Calculated properties

According to rev-vdW-DF2 with spin-orbit coupling, a WS₂ multilayer of 6 layers in the AbA BcB CaC BcB CaC AbA stacking order (bottom-up stacking notation, uppercase anions) (remark: not checked against measurements) has a CBM weight on layer 5 from the bottom of 10 % and a CBM weight on layer 6 from the bottom of 2 %.